First-principles data

Ho2AlSi2 (Immm), (121) surface; RPBE; RPBE ΔE$_{ads}$(*N): -0.73 eV
Ba$_{7}$Au$_{4}$P (Cm), (001) slab; RPBE; RPBE ΔE$_{ads}$(*N): -0.42 eV
CaFeP (P4/nmm), (001) surface; RPBE; RPBE ΔE$_{ads}$(*N): -0.46 eV
MgAu$_{2}$Ga (P6$_{3}$/mmc); RPBE (remark: +1.16 eV and +1.30 eV on other faces); RPBE ΔE$_{ads}$(*N): 0.67 eV
Ti$_{4}$TaC$_{4}$ (I4/m), (001) slab; RPBE; RPBE ΔE$_{ads}$(*N): -2.69 eV
TmCuGa$_{3}$ (I4mm), (112) slab; RPBE; RPBE ΔE$_{ads}$(*N): -0.21 eV
LiLaCuGe$_{2}$ (I-4m2), (103) slab; RPBE; RPBE ΔE$_{ads}$(*N): -0.38 eV
SrCu$_{4}$Si (Cmmm); RPBE (remark: +0.25 eV and +0.23 eV on other faces); RPBE ΔE$_{ads}$(*N): -0.16 eV
PuNi2Ga (Pmma), (001) surface; RPBE; RPBE ΔE$_{ads}$(*N): -0.55 eV
Zr$_{4}$PSe$_{5}$ (C2/m), (100) slab; RPBE; RPBE ΔE$_{ads}$(*N): 1.09 eV
Ho$_{3}$Ni$_{6}$Si$_{2}$ (Im-3m), (110) slab; RPBE; RPBE ΔE$_{ads}$(*N): -2.02 eV
TmCoC2 (Amm2), (100) surface; RPBE; RPBE ΔE$_{ads}$(*N): 0.06 eV
Mn$_{2}$FeGe$_{3}$ (Cmmm), (001) slab; RPBE; RPBE ΔE$_{ads}$(*N): -0.56 eV
AlB2-type HfB2 (P6/mmm), (10-11) surface; RPBE; RPBE ΔE$_{ads}$(*N): -1.38 eV
Gd$_{3}$Hg$_{5}$ (Cmcm), (111) slab; RPBE; RPBE ΔE$_{ads}$(*N): -1.87 eV
CaNiAl$_{4}$ (Cmcm), (010) slab; RPBE; RPBE ΔE$_{ads}$(*N): -1.22 eV
Eu3Pb7 (Cmmm), (010) surface; RPBE; RPBE ΔE$_{ads}$(*N): 0.93 eV
ZrB (Cmcm), (010) slab; RPBE; RPBE ΔE$_{ads}$(*N): -2.47 eV
Cu2GaAlO4 (P-3m1), (10-10) surface; RPBE; RPBE ΔE$_{ads}$(*N): 3.17 eV
ThAsS (P4/nmm), (001) slab; RPBE; RPBE ΔE$_{ads}$(*N): 1.06 eV
CaY$_{3}$Ir$_{8}$ (R3m), (0001) slab; RPBE; RPBE ΔE$_{ads}$(*N): -0.46 eV
MnAl3 (I4/mmm), (112) surface; RPBE; RPBE ΔE$_{ads}$(*N): -0.17 eV
Cs$_{3}$Hg$_{4}$ (C2/m), (001) slab; RPBE (remark: relaxed again to a c axis 22% longer than its try's); RPBE ΔE$_{ads}$(*N): 2.48 eV
AlB2-type YSi$_{2}$, (10-11) slab; RPBE; RPBE ΔE$_{ads}$(*N): -0.31 eV
BaAg (Pnma), slab: large; RPBE (remark: relaxed again to a volume 9% larger than its try's); RPBE ΔE$_{ads}$(*N): -0.32 eV
Gd$_{2}$AgIn$_{3}$ (Pmm2), (111) slab; RPBE; RPBE ΔE$_{ads}$(*N): -1.05 eV
Ba2RhCu (P63/mmc), (0001) surface; RPBE; RPBE ΔE$_{ads}$(*N): 0.64 eV
Sc3Ge7 (Cmmm), (010) surface; RPBE; RPBE ΔE$_{ads}$(*N): -0.36 eV
La$_{4}$RhAu$_{3}$ (Pmm2), (001) slab; RPBE; RPBE ΔE$_{ads}$(*N): -0.61 eV
LaPt$_{6}$Ga$_{4}$ (P-6m2), (20-21) slab; RPBE; RPBE ΔE$_{ads}$(*N): 0.81 eV
Pu$_{3}$InN (Pm-3m), (111) slab; RPBE; RPBE ΔE$_{ads}$(*N): -1.26 eV
Zr2NiGa3 (Cm), (20-1) surface; RPBE; RPBE ΔE$_{ads}$(*N): -1.35 eV